Simulation summary

Cs2LiAgCl4 (cesium lithium silver chloride) (P4mm, no. 99); HSE; volume per atom 30.9 Å^3/atom
Sr3RuO6 (strontium ruthenium oxide) (R-3, no. 148), neutral Sr monovacancy (V(Sr)), 40-atom cell; HISS; net spin magnetic moment per cell 6 μ_B; largest local magnetic moment (spin contribution) 1.298 μ_B
Ag2CaGeSi (I4mm, no. 107), neutral Ge antisite on the Si site (Ge(Si)), 25-atom cell, from the pure elements; r2SCAN-L (remark: doubtful: it includes the strain energy of another functional's geometry); formation energy E_f -0.07 eV
AlIn3P3As (Cm, no. 8), neutral In antisite on the P site (In(P)) (site 1 of 2), 32-atom cell; r²SCAN; average outward displacement of the defect's nearest neighbors 0.189 Å; max. displacement of host atoms 0.299 Å
SrTaIr2Al intermetallic (I-4m2, no. 119); r²SCAN; calculated band gap 0.00 eV
MgVO2 (magnesium vanadium oxide) (I4_1/amd, no. 141), Na substituting for Mg (Na(Mg)), 1 in 8; BLYP (remark: doubtful); net spin magnetic moment per cell 0.221 μ_B; largest local magnetic moment (spin contribution) 2.278 μ_B
Co2AlSi2 (cobalt aluminum silicide) (P-3m1, no. 164), Sb substituting for Co (Sb(Co)), 1 in 12; GGA-PBEsol; substitution energy E_sub 5.11 eV
Sr3Al2Sn4 intermetallic (C2/m, no. 12); GGA-PBEsol; compression modulus 42 GPa
Sr5N2Se2 (C2/m, no. 12); HSE; volume per atom 26.4 Å^3/atom
Y2Cu2O5 (Pnma), Li substituting for Cu (4-fold site), 1 in 8; HSE (remark: doubtful: a hybrid seldom loses a moment, so this one has probably kept a false state from its start); calculated max. energy gap near EF 1.649 eV; calculated E_LUMO − E_HOMO 1.649 eV; net spin magnetic moment per cell 0.000 μ_B; largest local magnetic moment (spin contribution) 0.696 μ_B
Au (Im-3m), Rh substituting for Au, 1 in 32; GGA-PBEsol; mean density of states in a window of roughly ±0.4 eV centred on EF 0.359 states/eV per atom
In3Sn5 intermetallic (Pmmm, no. 47), neutral Sn monovacancy (V(Sn)) (site 2 of 4), 32-atom cell, In-rich; r²SCAN; formation energy E_f 0.17 eV
chalcopyrite silver gallium telluride; GGA-PBEsol; formation energy from the elements -0.23 eV/atom; vs experiment: formation enthalpy -140.2 kJ/mol, or -0.3633 eV/atom
Lu2Te3 (lutetium(III) telluride) (Fddd, no. 70); PET-OMAD-S (machine-learned potential); volume per atom 31.5 Å^3/atom
Fe7Co intermetallic (Pmmm, no. 47), neutral Fe monovacancy (V(Fe)) (site 4 of 5), 32-atom cell, Co-rich; PET-OMat-S (machine-learned potential); formation energy E_f 2.22 eV
CsCl-type neptunium arsenide, (1 1 0) surface plane, 12.1 Å film; MS-PBEl; magnetic moment 2.02 μB per atom
CoNi2Cu intermetallic (R-3m, no. 166), (11-20) surface plane, 6.2 Å film; r2SCAN+rVV10; surface energy γ 2.66 J/m²
Ta5MoSi8 (tantalum molybdenum silicide) (Amm2, no. 38); r²SCAN; crystal density 9.765 g/cm^3; mean NN distance 2.665 Å; unit-cell parameter a 4.647 Å; b lattice parameter 4.647 Å; lattice parameter c 19.30 Å; average distance d_avg from Mo to the 10 nearest atoms 2.737 Å
GaAl3N4 (gallium aluminum nitride) (Cc, no. 9), O substituting for N (O(N)) (site 4 of 4), 1 in 16; HSE (remark: doubtful: it includes the strain energy of another functional's geometry); substitution energy E_sub -0.27 eV
AlCuSeTe (I2_12_12_1, no. 24), neutral Se monovacancy (V(Se)), 32-atom cell; HSE; calculated max. energy gap near EF 1.937 eV; calculated E_LUMO − E_HOMO 1.937 eV
SnS2 (tin(IV) sulfide) (R-3m, no. 166), 2D sheet, 3 layers; PBEsol+D3(BJ); harmonic average of the effective mass of holes over crystal directions 0.537 m_e
Pd2In3 intermetallic (P-3m1, no. 164), Hf substituting for Pd (Hf(Pd)), 1 in 12; HSE; mean density of states in a window of roughly ±0.4 eV centred on EF 0.269 states/eV per atom
Rb2Cs2OAt2 (I4/mmm, no. 139), (1 0 0) surface plane, 14.2 Å film; optB86b-vdW (remark: doubtful: it includes the strain energy of another functional's geometry); surface energy γ 0.24 J/m²
Hg2Cd2STe3 (R3m, no. 160), (11-20) surface plane, 11.2 Å film; GGA-PBEsol; conduction band minimum below the vacuum level 4.53 eV
ZrVCN (R-3m, no. 166), (11-20) surface plane, 6.2 Å film; HSE; mean density of states in a window of roughly ±0.2 eV centred on EF 0.393 states/eV per atom
CaZnTa2N2O4 (I-42m); HSE; mixing energy relative to CaTaNO2 and ZnTaNO2 in the I4/mcm structure -1.957 meV atom⁻¹
CaSb3 (C2/m), neutral Sb vacancy (5-fold site), 32-atom cell, Sb-rich; PBEsol+D3(BJ) (remark: doubtful: it includes the strain energy of another functional's geometry); formation energy E_f 1.34 eV
ThCr2Si2-type Ir2TbSi2; HISS; magnetic moment 1.22 μB per atom
ScTi2Al4 intermetallic (I4/mmm, no. 139), neutral Ti monovacancy (V(Ti)), 28-atom cell, from the pure elements; HSE (remark: doubtful: it includes the strain energy of another functional's geometry); formation energy E_f 2.42 eV
BaPdGe3 (barium palladium germanide) (I4mm, no. 107), (1 0 0) surface plane, 9.1 Å film; HSE12s; calculated band gap 0.00 eV
CaLa2Ni2 intermetallic (Cmmm, no. 65), (1 0 0) surface plane, 4.1 Å film; LDA (remark: doubtful: it includes the strain energy of another functional's geometry); surface energy γ 0.94 J/m²
La2Rh2Au intermetallic (P4/mbm, no. 127), neutral La interstitial (La(i)), 30-atom cell, from the pure elements; r2SCAN+SOC (remark: doubtful: it includes the strain energy of another functional's geometry); formation energy E_f 1.91 eV